Calculated properties

## NiPS$_3$ (C2/m), +3% strain applied along the [100] axis
r2SCAN+rVV10 results
longest distance from Ni to its first shell of neighbours: 2.487 Å
mean transverse strain: -0.538 %

## NiAgCuAl (Pmmm), +2% biaxial strain in the (001) plane
DFT (r2SCAN) results
longest distance from Ni to its first shell of neighbours: 2.729 Å
strain normal to the (001) plane: -2.307 %

## Ni$_8$Zn$_5$HgGe$_2$ (Cmmm)
DFT (r2SCAN) results
longest distance from Ni to its first shell of neighbours: 3.015 Å

## NiTa$_2$Se$_6$ (C2/m), at p = 1.5 GPa
r2SCAN+rVV10 results
longest distance from Ni to its first shell of neighbours: 2.323 Å
change in volume: -3.781 %

## Co$_4$NiCu$_5$ (Cm), (100) in-plane biaxial strain of -1.2%
DFT (PBEsol) results
longest distance from Ni to its first shell of neighbours: 2.529 Å
strain normal to the (100) plane: 1.149 %

## FeCoPd$_4$Ni$_{10}$ (C2/m), -0.5% strain applied along the [010] axis
DFT (PBEsol) results
longest distance from Ni to its first shell of neighbours: 2.614 Å
mean transverse strain: 0.176 %

## LaNiSn$_2$ (Cmcm), (001) in-plane biaxial strain of +1.6%
DFT (r2SCAN) results
longest distance from Ni to its first shell of neighbours: 2.622 Å
strain normal to the (001) plane: -1.167 %

## Fe$_7$Ni (Pmmm)
DFT (r2SCAN) results
longest distance from Ni to its first shell of neighbours: 2.475 Å

## IrNiCu$_2$ (C2/m), (100) in-plane biaxial strain of -1%
DFT (r2SCAN) results
longest distance from Ni to its first shell of neighbours: 2.611 Å
strain normal to the (100) plane: 0.745 %

## Hf$_2$ZrNi$_4$Si$_4$ (Immm), +1% strain applied along the [001] axis
DFT (r2SCAN) results
longest distance from Ni to its first shell of neighbours: 2.801 Å
mean transverse strain: -0.218 %

## Cr5NiTe8 (P2/m), -1% biaxial strain in the (001) plane
DFT (PBEsol) results
longest distance from Ni to its first shell of neighbours: 2.963 Å
strain normal to the (001) plane: 1.012 %

## Mn7Ni (Pmmm)
DFT (PBEsol) results
remark: doubtful
longest distance from Ni to its first shell of neighbours: 2.472 Å

## Zr$_3$NiO (Cmcm), -1% strain applied along the [100] axis
DFT (r2SCAN) results
longest distance from Ni to its first shell of neighbours: 2.656 Å
mean transverse strain: 0.292 %

## Sc$_2$HfNiCu$_2$Al$_3$ (Amm2), (001) in-plane biaxial strain of +2.4%
DFT (r2SCAN) results
longest distance from Ni to its first shell of neighbours: 2.821 Å
strain normal to the (001) plane: -2.007 %

## Ca$_2$NiN$_2$ (C2/m), -1% strain applied along the [010] axis
DFT (r2SCAN) results
longest distance from Ni to its first shell of neighbours: 1.895 Å

## DyRuNi (Imma)
DFT (PBEsol) results
longest distance from Ni to its first shell of neighbours: 2.578 Å

## Ni2In (Cmcm), +3% uniaxial strain along [100]
DFT (r2SCAN) results
longest distance from Ni to its first shell of neighbours: 2.836 Å
mean transverse strain: -1.241 %

## Fe2Pt5Ni3 (C2/m), -2% uniaxial strain along [010]
DFT (PBEsol) results
longest distance from Ni to its first shell of neighbours: 2.811 Å
mean transverse strain: 0.810 %

## PtGe$_3$Ni$_2$Si$_3$ (Amm2), at p = 16 GPa
DFT (r2SCAN) results
longest distance from Ni to its first shell of neighbours: 2.738 Å
change in volume: -11.28 %

## NiAg$_8$In$_5$ (Amm2)
DFT (r2SCAN) results
longest distance from Ni to its first shell of neighbours: 3.111 Å

## IrNi$_3$Ge$_2$Si$_2$ (Pm), +1.2% strain applied along the [001] axis
DFT (r2SCAN) results
longest distance from Ni to its first shell of neighbours: 2.876 Å
mean transverse strain: -0.373 %

## Co$_3$NiAl$_2$ (Cm), (100) in-plane biaxial strain of +0.8%
DFT (r2SCAN) results
longest distance from Ni to its first shell of neighbours: 2.690 Å
strain normal to the (100) plane: -1.317 %

## IrCo$_3$Ni (Imm2), (010) in-plane biaxial strain of -2%
DFT (PBEsol) results
longest distance from Ni to its first shell of neighbours: 2.503 Å
strain normal to the (010) plane: 2.169 %

## Ni$_3$Si$_4$ (C2/m), (010) in-plane biaxial strain of +1.2%
DFT (r2SCAN) results
longest distance from Ni to its first shell of neighbours: 2.515 Å
strain normal to the (010) plane: -1.048 %